Computed values

a-Al2O3 with an OH site density of 7.2 sites/nm², H2 adsorbed on a full inhibitor layer of CF3COOH (bound by CF3COOH + OH* → C2O2F3* + H2O; 3.6 per nm²), simulation cell cross-section 1.11 nm² by transition-state theory on optB88-vdW//r2SCAN+rVV10 (remark: r2SCAN+rVV10 missed its lab check on layers' densities and losses; one patch of a glass that a learned potential made; the slab has a lower form) -> log10 of the rate coefficient for molecular desorption in s⁻¹ at 150 °C 12.9
methylated amorphous SiO2 with 2.8 Si-CH3/nm² and 1.4 OH/nm² (model of SiOCH), tricarbonyl(trimethylenemethane)ruthenium adsorbed on a full inhibitor layer of acetic acid (bound by AcOH + OH* → C2H3O2* + H2O; 0.7 per nm²), simulation cell cross-section 1.45 nm² by transition-state theory on ωB97M-V//r2SCAN+rVV10 (remark: not checked against measurements; one patch of a glass that a learned potential made; the slab may have a lower form; with estimated vibrations) -> log10 of the rate coefficient for molecular desorption in s⁻¹ at 150 °C 12.2
clean Ru(0001), Hf(NO3)4 adsorbed on a full inhibitor layer of (dimethylamino)trimethylsilane (bound by SiMe3(NMe2) → SiC5H14N* + ½ H2; 1.9 per nm²), simulation cell cross-section 1.57 nm² by transition-state theory on optB88-vdW//r2SCAN+rVV10 (remark: not checked against measurements; it binds more strongly between the inhibitors; the adsorbed precursor is ionized, so this holds only at about one per cell; with estimated vibrations) -> log10 of the rate coefficient for molecular desorption in s⁻¹ at 150 °C 8.3, log10 of the rate coefficient for molecular desorption in s⁻¹ at 250 °C 10.1, log10 of the rate coefficient for molecular desorption in s⁻¹ at 350 °C 11.3
amorphous Si3N4 slab with NH2 and NH densities of 4.3 and 4.3 nm⁻² bearing the N-MoOF3* species left when MoOF4 reacts with N-H* and gives off HF, H2 adsorbed, simulation cell cross-section 1.16 nm² by transition-state theory on rev-vdW-DF2//r2SCAN+rVV10 (remark: not checked against measurements; one patch of a glass that a learned potential made; the slab has a lower form) -> log10 of the rate coefficient for molecular desorption in s⁻¹ at 350 °C 13.0, log10 of the rate coefficient for molecular desorption in s⁻¹ at 450 °C 13.0
clean W(110), HfCl4 adsorbed on a full inhibitor layer of bis(dimethylamino)dimethylsilane (bound by SiMe2(NMe2)2 → SiC4H12N* + C2H6N*; 1.3 per nm²), simulation cell cross-section 1.48 nm² by transition-state theory on optB88-vdW//r2SCAN+rVV10 (remark: not checked against measurements; it binds more strongly between the inhibitors; rates may be too high at low temperature; with estimated vibrations) -> log10 of the rate coefficient for molecular desorption in s⁻¹ at 150 °C 11.6, log10 of the rate coefficient for molecular desorption in s⁻¹ at 250 °C 12.5
bare TiN(100), bis(ethylcyclopentadienyl)ruthenium adsorbed on a full inhibitor layer of hexanethiol (bound by HexSH → C6H13S* + ½ H2; 5.6 per nm²), 1.78 nm² cell by transition-state theory on optB88-vdW//r2SCAN+rVV10 (remark: not checked against measurements; its electronic state is in doubt; with estimated vibrations) -> log10 of the rate coefficient for molecular desorption in s⁻¹ at 150 °C 11.7, log10 of the rate coefficient for molecular desorption in s⁻¹ at 250 °C 13.0
a-HfO2 with an OH site density of 6.7 sites/nm², full inhibitor layer of pyridine (bound by pyridine → pyridine*), A = 1.19 nm², θ = 1.7 molecules nm⁻² by transition-state theory on ωB97M-V//r2SCAN+rVV10 (remark: r2SCAN+rVV10 missed its lab check on layers' densities and losses; one more molecule would fit; one patch of a glass that a learned potential made; this layer may not form) -> log10 of the rate coefficient for molecular desorption in s⁻¹ at 150 °C 7.5, log10 of the rate coefficient for molecular desorption in s⁻¹ at 250 °C 9.4, log10 of the rate coefficient for molecular desorption in s⁻¹ at 350 °C 10.6, log10 of the rate coefficient for molecular desorption in s⁻¹ at 450 °C 11.4